## CaTl2I4 (space group C2/m), -3.6% uniaxial strain along [010]
DFT-PBEsol results
lowest q = 0 optical phonon frequency ν$_{opt}$ (minus sign if imaginary): 22.73 cm-1
⟨ε$_{∞}$⟩: 4.844
isotropically averaged refractive index n(λ → ∞): 2.201

## TiMo3CN3 (space group Pm-3m)
hybrid DFT (HSE06) results
K$_{0}$: 360 GPa

## ilmenite-type CaPbO$_{3}$
MACE-MPA-0+D3(BJ) (machine-learned potential) results
remark: without LO-TO splitting
highest phonon wavenumber at q = 0 (without LO–TO splitting): 544 cm-1

## trigonal MgCd$_{3}$Zn$_{2}$Se$_{6}$ (space group #156), +1.6% biaxial strain in the (11-20) plane
DFT (r2SCAN) results
computed energy band gap: 1.20 eV

## Cs2ZnF5 (space group P4/mmm), +2% biaxial strain in the (001) plane, other dimensions held
DFT (r2SCAN) results
energy relative to the unstrained structure: 2.370 meV atom⁻¹
average in-plane stress (tensile positive): 0.819 GPa

## Hf3Mn2In (space group Cmmm), on the lattice of Hf3Ti2In
DFT-PBEsol results
lowest q = 0 optical phonon frequency ν$_{opt}$ (minus sign if imaginary): 75.59 cm-1

## rhombohedral Ta$_{2}$W$_{5}$ (space group #166)
DFT (r2SCAN) results
formation enthalpy: -0.10 eV/atom

## tetragonal ordered LiMg$_{0.5}$Zn$_{0.5}$As (space group #115), 1 + 1 superlattice
MS2 results
formation enthalpy: -0.63 eV/atom

## orthorhombic ordered In$_{0.75}$Al$_{0.25}$As (space group #25)
rev-vdW-DF2 results
remark: doubtful: it includes the strain energy of another functional's geometry
formation enthalpy: -0.26 eV/atom

## V2PtS4Se2 (space group P3m1)
rVV10 results
total magnetic moment per atom: 0.24 μ_B/atom

## monoclinic La$_{3}$Tl$_{3}$S$_{3}$TeSe$_{2}$ (space group #8)
DFT-PBEsol results
⟨ε$_{∞}$⟩: 8.072
isotropically averaged refractive index n(λ → ∞): 2.841

## monoclinic FeCr$_{2}$S$_{4}$ (space group #12), at 3 GPa
r²SCAN-L results
D(E) averaged from about 0.2 eV below to about 0.2 eV above E$_{F}$: 0.687 states/eV per atom

## Cs2HgPo2 (space group C2/m), +0.5% uniaxial strain along [001]
hybrid DFT (HSE06) results
computed energy band gap: 1.46 eV

## rhombohedral RbGaIn$_{2}$Cl$_{6}$ (space group #146), on the lattice of RbScIn2Cl6
hybrid DFT (HSE06) results
lowest q = 0 optical phonon frequency ν$_{opt}$ (minus sign if imaginary): 22.01 cm-1

## hexagonal LuCuGa (space group #194)
r²SCAN+SOC results
D(E) averaged from about 0.2 eV below to about 0.2 eV above E$_{F}$: 0.448 states/eV per atom

## LiOsF6 (space group R-3)
rVV10+U results
largest on-site spin moment: 2.183 μ_B